Relaxed structures from a DFT study of S on O's site next to Sn on Si's site in SiO2 (P3221)

They can include metastable forms and reference structures, such as a clean host or a free molecule. Learned potentials proposed many of the starting structures, and made any amorphous part.

A periodic cell (O95SSi47Sn, charge +1, net moment 1 μB), relaxed in HSE06:
144
Lattice="-12.2981 4.2602 0 -2.4596 -12.7805 0 7.3788 4.2602 10.8321" pbc="T T T"
Si -6.128 -1.936 0.006
O -12.042 -6.031 0.608
O -4.644 -1.684 0.596
O -7.142 2.469 0.613
O -12.047 2.781 0.563
O -4.682 -10.394 0.67
O -2.151 -6.056 0.691
O -7.108 -6.029 0.65
O -9.581 -1.759 0.693
O -12.02 -2.673 1.043
O -9.639 1.743 1.037
O -2.2 -11.04 1.114
O -4.636 -6.766 1.104
O -9.579 -6.733 1.143
O -2.172 -2.479 1.118
O -4.688 1.687 1.122
O -7.095 -2.439 1.189
Si -1.155 -6.789 1.749
Si -3.679 -2.21 1.739
Si -11.082 2.067 1.663
Si -3.641 -10.873 1.801
Si -11.041 -6.507 1.777
Si -6.082 -6.547 1.774
Si -8.561 -2.245 1.839
Si -6.134 1.98 1.766
O 0.47 -3.553 2.072
O -1.742 -8.191 2.271
O -11.547 -7.888 2.435
O -6.574 -7.925 2.431
O -4.132 -3.63 2.37
O -1.614 0.49 2.449
O -6.654 0.622 2.45
O -9.041 -3.646 2.466
O -10.981 -5.366 2.918
O -5.982 -5.423 2.933
Sn -1.258 -3.922 2.891
O -3.576 -1.153 2.936
O 1.401 -1.22 2.938
O -6.039 3.126 2.892
O -3.613 -9.802 3.009
O -8.489 -1.146 3.021
O -1.071 -5.842 3.055
Si -2.621 -8.655 3.554
Si -7.49 -8.603 3.572
Si -10.011 -4.274 3.59
Si -5.041 -4.295 3.56
Si -2.467 -0.202 3.618
Si -7.514 -0.024 3.644
Si -9.986 4.205 3.582
O -3.48 -7.451 4.192
O -10.923 -3.094 4.233
O -8.369 -7.481 4.316
O -5.941 -3.178 4.269
O 1.325 1.027 4.253
O -1.466 -1.202 4.442
O -8.415 1.078 4.39
O -3.224 0.854 4.538
O -3.989 -4.923 4.613
O -4.054 3.403 4.592
O -1.644 -9.22 4.701
O -9.105 -4.965 4.73
O -6.507 -0.666 4.726
O -9.023 3.601 4.727
S 1.16 -4.183 4.907
O -0.486 -3.656 4.883
Si -3.575 -6.317 5.334
Si -8.526 -6.308 5.407
Si 1.337 -6.283 5.429
Si -6 -2.029 5.403
Si -3.496 2.166 5.443
Si 1.322 2.19 5.371
Si -8.457 2.288 5.458
Si -0.937 -2.163 5.611
O -9.465 -1.836 5.996
O -4.526 -1.796 6.01
O 2.802 2.408 5.956
O -6.976 2.554 6.024
O -7.092 -5.986 6.059
O -2.165 -6.046 6.054
O -2.095 2.589 6.108
O 0.401 -1.623 6.27
O -4.642 -6.745 6.459
O 0.293 -6.746 6.543
O -7.001 -2.485 6.584
O -2.093 -2.538 6.633
O -4.547 1.767 6.595
O 0.35 1.761 6.582
O -7.057 5.986 6.585
O 2.898 -2.367 6.714
Si -6.059 -6.501 7.183
Si -1.154 -6.502 7.217
Si -3.578 -2.261 7.225
Si -8.466 -2.241 7.205
Si -6.008 2.04 7.209
Si -1.096 2.015 7.234
Si 3.773 2.005 7.175
Si 1.444 -2.21 7.38
O -1.626 0.604 7.807
O -6.552 0.666 7.847
O -1.644 -7.882 7.875
O -9.009 -3.593 7.881
O -4.119 -3.629 7.856
O 3.261 0.676 7.923
O -4.087 4.899 7.857
O 0.879 -3.592 7.975
O 3.788 3.218 8.238
O -5.972 -5.391 8.345
O -1.038 -5.352 8.337
O 3.845 -5.324 8.302
O -3.512 -1.12 8.35
O -1.026 3.096 8.422
O -5.972 3.163 8.366
O 1.467 -1.133 8.565
Si 2.243 -8.455 8.948
Si -5.077 -4.232 9.005
Si -2.564 0.017 8.985
Si -7.515 0.055 8.985
Si -5.023 4.284 9.017
Si -0.148 4.298 9.019
Si -0.13 -4.235 9.062
Si 2.369 0.071 9.117
O 1.308 -7.311 9.579
O -6.036 -3.092 9.612
O 3.861 -3.045 9.623
O -3.472 1.192 9.587
O -1.117 5.454 9.575
O -1.105 -3.109 9.665
O 1.374 1.191 9.705
O -5.942 5.448 9.667
O -4.155 -4.835 10.18
O -6.633 -0.606 10.162
O -1.66 -0.602 10.166
O -4.145 3.629 10.197
O 0.749 3.718 10.227
O 5.534 3.66 10.157
O 0.741 -4.87 10.26
O 3.336 -0.521 10.273
Si 1.247 -6.288 10.828
Si -6.118 -1.995 10.796
Si -1.18 -1.99 10.826
Si 3.781 -1.974 10.826
Si -3.617 2.234 10.806
Si 6.221 2.356 10.755
Si -1.207 6.533 10.771

A periodic cell (O95SSi47Sn, charge +2), relaxed in HSE06:
144
Lattice="-12.2981 4.2602 0 -2.4596 -12.7805 0 7.3788 4.2602 10.8321" pbc="T T T"
Si -13.482 -6.304 0.015
Si -1.101 -2.016 0.038
Si -10.98 -1.973 0.115
Si -8.525 2.143 0.051
O -2.161 -6.166 0.55
O -4.576 -10.282 0.61
O -7.079 -6.053 0.587
O -12.019 -6.028 0.623
O -4.577 -1.886 0.668
O -9.572 -1.69 0.83
O -11.999 2.317 0.813
O -7.128 2.475 0.756
O -4.618 -6.857 1.074
O -9.547 -6.823 1.055
O -7.061 -2.447 1.104
O -4.596 1.862 1.092
O -2.16 -11.062 1.205
O -12.019 -2.551 1.215
O -9.533 1.5 1.185
O -2.076 -2.494 1.377
Si -1.234 -6.765 1.728
Si -10.974 -6.544 1.737
Si -6.048 -6.508 1.725
Si -3.631 -10.815 1.8
Si -6.009 2.039 1.83
Si -8.458 -2.222 1.866
Si -3.661 -2.145 1.911
Si -10.894 1.89 1.907
O -1.733 -8.144 2.355
O -11.513 -7.911 2.399
O -1.725 0.575 2.421
O -6.548 -7.797 2.529
O -8.903 -3.641 2.483
O -6.391 0.611 2.476
O -5.877 -5.241 2.725
O 0.649 -3.733 2.711
O -3.762 -3.62 2.667
O -10.833 -5.417 2.882
Sn -1.489 -3.838 2.897
O -3.622 -9.766 3.024
O -1.382 -5.708 2.976
O 1.525 -1.256 3.034
O -8.274 -1.123 3.031
O -3.605 -1.032 3.032
O -5.928 3.163 2.979
Si -9.933 -4.272 3.547
Si -2.641 -8.639 3.61
Si -7.517 -8.442 3.644
Si -5.011 -4.274 3.63
Si -7.333 0.033 3.647
Si -9.894 4.253 3.618
Si -2.657 0.145 3.665
O -10.929 -3.088 4.045
O -5.865 -3.033 4.148
O -3.527 -7.448 4.233
O -8.501 -7.308 4.223
O -3.586 1.319 4.219
S 1.337 -4.135 4.328
O 1.415 1.079 4.26
O -8.207 1.234 4.259
O -1.57 -2.954 4.529
O -1.678 -9.211 4.762
O -4.239 -5.004 4.805
O -9.111 -4.84 4.814
O -6.441 -0.592 4.836
O -8.905 3.704 4.756
O -1.77 -0.417 4.885
O -4.166 3.767 4.864
Si 1.326 -6.228 5.175
Si -3.7 -6.393 5.434
Si -8.571 -6.236 5.424
Si -6.024 -2.026 5.421
Si 1.301 2.196 5.424
Si -8.429 2.323 5.428
Si -3.621 2.373 5.454
Si -1.277 -1.777 5.599
O -9.598 -1.808 5.994
O 0.262 -1.641 6.026
O -7.113 -6.026 6.077
O -2.31 -6.002 6.112
O 2.73 2.485 6.108
O -2.152 2.574 6.079
O 0.176 -6.547 6.234
O -4.617 -1.898 6.172
O -7.057 2.578 6.211
O -7.14 -2.608 6.425
O 2.735 -2.463 6.453
O 0.269 1.676 6.544
O -4.715 -6.93 6.554
O -4.588 1.808 6.613
O -7.09 6.02 6.586
O -2.127 -2.224 6.882
Si -1.166 -6.474 7.129
Si -8.556 -2.329 7.134
Si 1.297 -2.217 7.135
Si -6.125 -6.558 7.235
Si -1.157 2.002 7.216
Si 3.76 1.977 7.238
Si -6.031 1.983 7.297
Si -3.644 -2.205 7.42
O 0.78 -3.626 7.716
O -1.562 -7.892 7.792
O -9.046 -3.693 7.851
O -6.533 0.56 7.855
O 3.276 0.578 7.863
O -1.75 0.652 7.86
O -4.224 4.903 7.973
O -4.026 -3.62 8.085
O 3.861 -5.452 8.261
O -5.961 -5.405 8.347
O -1.005 -5.419 8.324
O 1.397 -1.172 8.356
O -0.968 3.112 8.374
O 3.863 3.064 8.436
O -3.721 -1.018 8.506
O -5.957 3.021 8.536
Si -0.086 -4.247 8.929
Si 2.335 -8.554 9.034
Si -7.522 -0.071 8.96
Si 2.337 -0.048 9.007
Si -0.015 4.26 8.971
Si -5.06 -4.313 9.109
Si -2.643 0.049 9.061
Si -5.081 4.213 9.139
O 3.804 -3.185 9.546
O -1.034 -3.137 9.596
O 1.423 -7.405 9.672
O -6.049 -3.203 9.725
O 1.415 1.098 9.66
O -3.474 1.238 9.749
O -0.958 5.366 9.67
O -6.076 5.314 9.819
O 0.898 -4.855 10.058
O -1.671 -0.637 10.147
O 0.957 3.643 10.111
O -6.664 -0.692 10.175
O 3.264 -0.677 10.173
O -4.261 -5.024 10.319
O 5.711 3.592 10.255
O -4.149 3.689 10.353
Si 3.746 -2.107 10.731
Si 1.353 -6.221 10.771
Si -1.149 -2.031 10.758
Si 1.332 2.238 10.776

A periodic cell (O95SSi47Sn), relaxed in HSE06:
144
Lattice="-12.2981 4.2602 0 -2.4596 -12.7805 0 7.3788 4.2602 10.8321" pbc="T T T"
Si -6.035 -1.97 0.061
Si -1.19 -1.977 0.076
Si -11.006 -1.947 0.067
O -2.169 -6.211 0.489
O -4.629 -10.297 0.617
O -12.041 -5.993 0.615
O -12.024 2.744 0.577
O -7.132 -6.056 0.657
O -9.551 -1.704 0.709
O -4.585 -1.745 0.726
O -7.063 2.485 0.667
O -2.19 -11.042 1.129
O -9.599 -6.838 1.113
O -4.649 -6.777 1.117
O -4.614 1.718 1.094
O -9.558 1.879 1.109
O -7.075 -2.475 1.185
O -12.021 -2.43 1.233
O -2.106 -2.541 1.289
Si -1.255 -6.665 1.736
Si -11.041 2.082 1.681
Si -3.644 -10.819 1.782
Si -11.047 -6.558 1.752
Si -6.088 -6.531 1.791
Si -8.527 -2.232 1.835
Si -6.039 1.968 1.8
Si -3.58 -2.246 1.891
O -11.665 0.651 2.024
O -1.705 -8.098 2.325
O -11.637 -7.92 2.371
O -9.06 -3.629 2.436
O -1.709 0.589 2.435
O -6.567 -7.914 2.456
O -4.112 -3.64 2.487
O -6.538 0.59 2.472
O -10.907 -5.461 2.92
O -5.994 -5.402 2.938
O -3.595 -9.737 2.977
O -1.468 -5.63 2.951
O 1.341 -1.227 2.992
O -8.427 -1.132 3.009
O -5.934 3.077 2.965
O -3.537 -1.128 3.055
Si -2.614 -8.609 3.565
Si -7.501 -8.535 3.611
Si -9.982 -4.32 3.559
Si -5.045 -4.295 3.621
Sn -0.328 -4.235 3.568
Si -7.469 -0.007 3.649
Si -10.032 4.219 3.58
Si -2.632 0.064 3.653
O -8.468 -7.405 4.222
O -3.51 -7.44 4.21
O -10.98 -3.228 4.214
O -3.584 1.229 4.229
O -5.963 -3.157 4.294
O -1.44 -2.848 4.284
O 1.32 1.063 4.267
O -8.344 1.171 4.304
O -1.674 -9.205 4.731
O -9.035 -4.922 4.715
O -9.009 3.663 4.694
O -4.116 -4.952 4.761
O -6.581 -0.67 4.821
O -4.124 3.692 4.816
O -1.708 -0.391 4.902
S 1.376 -4.52 5.082
Si -8.512 -6.288 5.381
Si -3.585 -6.336 5.381
Si -5.988 -2.03 5.442
Si 1.282 2.203 5.407
Si -8.48 2.33 5.417
Si -3.617 2.298 5.44
Si 1.424 -6.549 5.513
Si -1.212 -1.81 5.488
O -2.124 -6.086 6.027
O -7.054 -6.046 6.024
O -4.517 -1.723 6.019
O 0.316 -1.706 6.003
O 2.753 2.44 6.015
O -9.4 -2.375 6.117
O -2.163 2.516 6.097
O -7.044 2.607 6.083
O -4.598 -6.834 6.536
O -7.06 6.024 6.547
O 0.3 -6.96 6.576
O 2.793 -2.352 6.591
O -4.618 1.795 6.602
O 0.287 1.754 6.595
O -6.878 -2.572 6.679
O -2.08 -2.286 6.762
Si -1.128 -6.564 7.208
Si -6.042 -6.529 7.189
Si 1.312 -2.15 7.201
Si 3.786 2.032 7.182
Si -6.069 2.062 7.247
Si -8.346 -2.464 7.318
Si -3.597 -2.161 7.271
Si -1.163 2.003 7.254
O -4.095 -3.572 7.85
O -1.68 -7.893 7.91
O 0.84 -3.502 7.929
O -1.712 0.644 7.918
O -6.621 0.682 7.862
O 3.304 0.69 7.915
O -4.142 4.918 7.891
O 3.845 -5.415 8.247
O -8.73 -3.77 8.165
O -5.918 -5.386 8.314
O -0.983 -5.37 8.275
O 1.338 -0.99 8.32
O 3.86 3.235 8.25
O -3.658 -1.049 8.437
O -1.057 3.107 8.426
O -6 3.166 8.419
Si -5.018 -4.239 8.988
Si -0.12 -4.218 8.999
Si -7.57 -0.015 8.962
Si 2.332 0.053 9.028
Si 2.325 -8.521 9.069
Si -2.652 0.034 9.08
Si -5.063 4.304 9.063
Si -0.135 4.254 9.071
O 1.4 -7.296 9.557
O 3.707 -3.202 9.594
O -1.118 -3.138 9.648
O -5.989 -3.145 9.659
O 1.436 1.186 9.727
O -5.989 5.442 9.734
O -1.075 5.397 9.694
O -3.551 1.174 9.763
O -4.041 -4.848 10.117
O -6.658 -0.656 10.127
O 3.242 -0.67 10.143
O 0.772 -4.854 10.185
O -1.716 -0.646 10.204
O -4.119 3.671 10.2
O 0.819 3.664 10.234
O 5.428 3.581 10.365
Si 1.301 -6.249 10.784
Si 3.713 -2.08 10.752
Si -6.109 -2.012 10.8
Si -1.198 -2.038 10.821
Si -1.124 6.557 10.811

A periodic cell (O95SSi47Sn), relaxed in HSE06:
144
Lattice="-12.2981 4.2602 0 -2.4596 -12.7805 0 7.3788 4.2602 10.8321" pbc="T T T"
Si -13.416 -6.279 0.001
Si -8.542 -6.275 0.013
Si -3.614 -6.284 0.033
Si -8.602 2.222 0.112
O -4.58 -1.681 0.55
O -11.957 -6.095 0.638
O -7.087 -6.017 0.644
O -7.096 2.441 0.635
O -11.952 2.576 0.589
O -4.635 -10.243 0.666
O -2.192 -5.986 0.718
O -9.535 -1.809 0.665
O -2.161 -10.999 1.14
O -9.524 -6.871 1.148
O -12.024 -2.429 1.138
O -7.018 -2.434 1.08
O -2.139 -2.424 1.119
O -4.63 1.77 1.148
O -4.633 -6.792 1.17
O -9.539 1.933 1.383
Si -3.607 -2.18 1.74
Si -3.607 -10.748 1.801
Si -10.97 -6.596 1.802
Si -6.083 -6.514 1.801
Si -1.148 -6.48 1.845
Si -8.463 -2.305 1.767
Si -6.08 1.989 1.809
Si -11.065 2.101 1.842
O -8.837 -3.772 2.334
O -4.175 -3.554 2.364
O 0.636 -3.554 2.365
O -11.563 -7.923 2.491
O -6.6 -7.889 2.453
O -1.617 -7.876 2.494
O -6.574 0.609 2.477
O -1.655 0.657 2.464
O -10.844 -5.439 2.907
O -6 -5.367 2.928
O -3.548 -1.075 2.914
O -6.02 3.133 2.947
O -3.513 -9.628 2.957
O -1.086 -5.376 3.028
O -8.396 -1.216 2.965
O 1.207 -1.068 3.025
Si -9.899 -4.262 3.454
Si -5.071 -4.204 3.536
Si -7.559 -8.497 3.595
Si -2.578 -8.506 3.625
Si -0.271 -4.1 3.579
Si -7.496 -0.051 3.629
Si -2.632 0.058 3.599
Si -10.055 4.257 3.65
O -10.801 -2.988 3.798
O -3.52 -7.357 4.244
O -8.492 -7.324 4.187
O -6.008 -3.104 4.24
O -1.258 -2.962 4.151
O -3.578 1.219 4.193
O -8.461 1.071 4.263
O 1.338 1.14 4.323
O -4.103 -4.826 4.66
O -1.685 -9.147 4.805
O -9.118 -4.827 4.759
O 0.693 -4.469 4.811
O -6.557 -0.639 4.804
O -1.764 -0.531 4.828
O -9.111 3.571 4.758
O -4.194 3.682 4.789
Si -3.645 -6.197 5.349
Si -8.581 -6.224 5.365
Sn 1.395 -6.146 5.372
Si -6.007 -2.015 5.431
Si -1.215 -1.933 5.402
Si -8.573 2.201 5.408
Si -3.663 2.287 5.398
Si 1.256 2.254 5.48
O -7.137 -5.976 6.025
O -2.21 -5.897 6.035
O -4.523 -1.78 6.007
O 0.266 -1.737 6.013
O -9.135 -1.575 6.039
O 2.709 2.422 6.141
O -7.138 2.483 6.078
O -2.221 2.5 6.082
O -4.679 -6.674 6.485
O -4.669 1.748 6.533
O -7.102 5.992 6.509
O 2.705 -2.558 6.551
O -2.124 -2.491 6.614
O 0.228 1.812 6.642
O -6.876 -2.55 6.689
S 0.297 -7.478 6.882
Si -6.12 -6.481 7.166
Si -3.597 -2.284 7.229
Si 1.251 -2.278 7.173
Si 3.782 1.938 7.239
Si -6.102 2.004 7.215
Si -1.466 -6.478 7.333
Si -8.354 -2.255 7.267
Si -1.251 1.967 7.256
O 0.721 -3.668 7.807
O -9.042 -3.617 7.8
O -1.736 0.551 7.848
O -4.139 4.904 7.811
O -2.303 -7.699 7.927
O -4.121 -3.671 7.857
O 3.306 0.541 7.876
O -6.59 0.625 7.882
O -6.04 -5.385 8.344
O 1.362 -1.168 8.344
O -1.234 -5.327 8.419
O -3.587 -1.186 8.412
O 3.936 3.041 8.408
O -5.988 3.132 8.362
O 3.966 -5.488 8.511
O -1.267 3.005 8.496
Si 2.369 -8.526 8.991
Si -5.069 -4.29 9.011
Si -0.183 -4.258 9.008
Si 2.319 -0.052 9.006
Si -2.65 -0.041 9.044
Si -5.033 4.263 8.995
Si -7.449 -0.013 9.084
Si -0.412 4.203 9.139
O 1.419 1.131 9.62
O 1.437 -7.441 9.723
O 3.889 -3.159 9.729
O -5.979 -3.145 9.68
O -1.059 -3.09 9.658
O -3.567 1.112 9.686
O -5.957 5.39 9.676
O 0.803 3.636 10.034
O -1.341 5.172 10.013
O -4.142 -4.985 10.137
O 0.772 -4.935 10.114
O -4.071 3.633 10.124
O 5.816 3.667 10.115
O 3.215 -0.676 10.188
O -6.467 -0.596 10.218
O -1.72 -0.642 10.218
Si 1.352 2.292 10.737
Si 1.311 -6.278 10.826
Si -3.606 2.259 10.822
Si 6.271 2.289 10.792
